{"formula": "cubic AlGa3P4", "sg": "P-43m, #215", "case": "gallium-site scandium (ScGa), alloy with ordered site occupancies, growth conditions best suited to forming the defect, μ_Sc − μ_Sc(elemental) = -2.35 eV, μ_Ga − μ_Ga(elemental) = 0 eV", "xc": "r2SCAN with HSE06 band edges", "remark": "not checked against measurements", "formation energy in the 0 charge state with the Fermi level at the valence band maximum [eV]": 1.77, "energy of defect formation with the Fermi level at the gap centre [eV]": 1.77}
{"formula": "an intermediate of the gas-phase oxidative addition RuH2(PF3)3 + SiH4 → RuH3(SiH3)(PF3)3", "case": "singlet, with both the old and the new bonds", "xc": "PW6B95-D3(BJ)//ωB97X-D3(BJ)", "remark": "not checked against measurements", "relative enthalpy at 298 K (vs. separated reactants) [kJ/mol]": -115.5}
{"formula": "the reaction Ru(C2H5)Cl(CO)3* → Ru(C2H4)Cl(CO)3* + H* on Al/Ru-terminated RuAl(110)", "xc": "rev-vdW-DF2", "remark": "this method missed its lab check; a ligand is bound by another atom than usual", "activation energy from the adsorbed reactant [eV]": 1.41}
{"formula": "aqueous-phase oxidation of the Si-Si bond of SiH3-SiH3 (Si cluster model) by H2O2", "case": "4 additional explicit water molecules, 1 M etchant, stepwise oxidation", "xc": "LC-ωPBE-D3(BJ)/SMD//B3LYP-D4", "remark": "this method missed its lab check; the change with temperature is unreliable", "log10 of the Eyring rate constant per bond (s⁻¹) at 80 °C and 1 M etchant": -10.0}
{"formula": "TiSi2", "sg": "Fddd", "case": "free-standing 0.62 nm thick (010) film, with a the shortest axis and c the longest, 9 atomic layers, both faces Si-terminated and cut 0.72 Å above the next Ti layer, with 4.9 H atoms/nm² adsorbed in an ordered layer on the top face, 300 K, current along [10-1]", "xc": "RPBE on rescaled r2SCAN geometries", "remark": "not checked against measurements", "Sharvin conductance per width GSh/W at a Fermi-level offset of -0.2 eV [G₀/nm]": 3.29, "Sharvin conductance per width GSh/W at a Fermi-level offset of -0.1 eV [G₀/nm]": 2.73, "Sharvin conductance per width GSh/W at a Fermi-level offset of +0.1 eV [G₀/nm]": 2.80, "Sharvin conductance per width GSh/W at a Fermi-level offset of +0.2 eV [G₀/nm]": 3.90}
{"formula": "4H-SiC", "case": "sulfur–oxygen defect pair (SC–OC), 4H polytype, charge 0, on the C site with 4 Si at 1.89 Å and the C site with 4 Si at 1.88 to 1.90 Å, atom: S with 4 Si at 2.12 to 2.58 Å and 1 O at 2.44 Å, part of the defect", "xc": "r2SCAN ΔSCF", "remark": "such values missed their lab check, which had only other elements", "S 2p core-level binding energy shift relative to substitutional S on the C site in charge state +2 [eV]": -1.63, "S 2p BE shift due to initial-state effects, relative to the S-on-C defect at q = +2 [eV]": -1.68, "core-hole screening contribution to the S 2p binding-energy shift with respect to substitutional S_C with charge +2 [eV]": 0.05}
{"formula": "pristine (111) facet of Rh", "case": "ordered monolayer of the thiol C11H22S (R-SH → RS* + ½ H2, R = undec-10-enyl), molecules packed at 4.02 per nm², 1 to a cell", "xc": "rev-vdW-DF2", "remark": "this kind of calculation missed its lab check; such tilts were far too large", "chain tilt angle from the surface normal [degrees]": 46}
{"formula": "hydroxylated h-La2O3(0001) with 10.0 OH/nm²", "case": "reaction O-La(C5H5)2* + H2O → O-La(C5H5)(OH)* + CpH (co-reactant's ligand exchange; following O-H* + LaCp3 → O-La(C5H5)2* + CpH; the grafted La is bonded to one O and two OH of the surface), lateral cell area of 1.20 nm²", "xc": "RPBE//r2SCAN+rVV10", "remark": "r2SCAN+rVV10 missed its lab check on barriers; the barrier may be largely the molecule's release from another site; the reference surface relaxed to a lower form; the surface rearranged as it relaxed", "forward reaction barrier from the adsorbed state [eV]": 0.70, "apparent activation energy (TS relative to the separated reactants) [eV]": 0.34, "reverse reaction barrier relative to the adsorbed product state [eV]": 0.55, "overall reaction barrier, maximum energy rise from any state to a subsequent state, including product desorption [eV]": 0.70}